Crystal, Symmetry, System, Functional, Remark, Defect formation enthalpy ΔH_f [eV]
Zr₈C₃N₂, C2/m, "neutral missing C atom (site 1 of 2), 26-atom cell, chemical potentials of the pure elements", HSE06, doubtful: it includes the strain energy of another functional's geometry, 2.68
PbCdSn2Te4, P2/m, "neutral Sn vacancy (site 1 of 2), 32-atom cell, from the pure elements", SOGGA, doubtful: it includes the strain energy of another functional's geometry, 1.16